[DFT-r2SCAN] hexagonal AgMg3Y3Zn2 in P-62m: mean net atomic charge of Y from Bader analysis = 1.50 e, mean net atomic charge of Mg from Bader analysis = 1.23 e, mean net atomic charge of Ag from Bader analysis = -3.10 e, mean net atomic charge of Zn from Bader analysis = -2.54 e
[DFT-r2SCAN] cubic AgNi4Ta in F-43m: density of states at the Fermi energy including spin-orbit interaction = 0.63 per eV per atom
[DFT-r2SCAN] tetragonal Al8CuZr2 in P4/mmm: bare intraband plasma frequency ħω_p = 4.47 eV, minimum unscreened ħω_p over polarizations = 4.27 eV, lowest bulk plasmon energy = 16.36 eV, −ε_1/ε_2 at 633 nm = 0.13, α_s (opaque sample) = 38 %, visible light transmittance of a 10 nm film = 25 %
[DFT-r2SCAN] LaCo6Ga6 in Immm: principal EFG component V_zz at the La site = -6.83 ×10²¹ V/m², La quadrupolar asymmetry parameter η_Q = 0.75, La NQCC (absolute value) = 34.0 MHz, highest La NQR frequency = 6.85 MHz